Simulation summary

crystal & space group & functional & volume [Å³ per atom] \\
\hline
ScZrN$_{2}$ & P4/mmm, tetragonal & DFT (PBEsol) & 11.5 \\